Simulation summary

- Au4GaSnSb2 (I4/mmm, No. 139): LDA (remark: doubtful) density of states within about 0.2 eV of the Fermi level 0.485 states/eV per atom
- (110) ordered MgZr0.5Ti0.5 surface (P4mm, No. 99), 10.5 Å thick layer: r²SCAN+D3(BJ) density of states within about 0.2 eV of the Fermi level 1.110 states/eV per atom
- (100) Zr8Au surface (I4/mmm, No. 139), 9.6 Å thick layer: r²SCAN+SOC density of states within about 0.2 eV of the Fermi level 1.216 states/eV per atom
- (100) RhNi surface (I41/amd, No. 141), 3.6 Å thick layer: HSEsol density of states within about 0.2 eV of the Fermi level 0.308 states/eV per atom, spin polarisation near the Fermi level -7.09 %, largest spin moment on one atom 1.276 μB
- (110) Ti2NbIn surface (Fm-3m, No. 225), 11.6 Å thick layer: r²SCAN+rVV10 density of states within about 0.2 eV of the Fermi level 1.054 states/eV per atom
- (11-20) Hf2AlN MAX phase surface, 7.9 Å thick layer: r²SCAN+SOC density of states within about 0.2 eV of the Fermi level 0.515 states/eV per atom
- (110) Ti2CoIn surface (C2/m, No. 12), 9.0 Å thick layer: HSE06 density of states within about 0.2 eV of the Fermi level 0.408 states/eV per atom
- (11-20) TaMo2CN2 surface (P-6m2, No. 187), 8.7 Å thick layer: GAM density of states within about 0.2 eV of the Fermi level 0.439 states/eV per atom
- (001) Sn2HgBi2 surface (P-1, No. 2), 11.5 Å thick layer: HSE06 density of states within about 0.2 eV of the Fermi level 0.480 states/eV per atom
- (100) PuSbTe surface (P4/nmm, No. 129), 6.4 Å thick layer: PBEsol density of states within about 0.2 eV of the Fermi level 3.181 states/eV per atom, spin polarisation near the Fermi level 80.26 %, largest spin moment on one atom 4.959 μB
- (100) LuAu3 surface (Pmmn, No. 59), 4.9 Å thick layer: r²SCAN+rVV10 density of states within about 0.2 eV of the Fermi level 0.289 states/eV per atom
- MoIr5 (C2/m, No. 12): rev-vdW-DF2 density of states within about 0.2 eV of the Fermi level 0.728 states/eV per atom
- Pt5Ag (P4/mmm, No. 123): PBEsol density of states within about 0.2 eV of the Fermi level 1.422 states/eV per atom
- (110) Ag3CuAl2 surface (P4mm, No. 99), 10.7 Å thick layer: LDA density of states within about 0.2 eV of the Fermi level 0.317 states/eV per atom
- Sc4Pt2AgZn (R-3m, No. 166): PBEsol density of states within about 0.2 eV of the Fermi level 0.659 states/eV per atom, shear modulus (Hill average) 40.70 GPa, Young's modulus (Hill average) 109.7 GPa, elastic constant C11 182.9 GPa, elastic constant C12 93.68 GPa, elastic constant C13 84.72 GPa
- Ta2CN (Cmc21): HSE06 density of states within about 0.2 eV of the Fermi level 0.423 states/eV per atom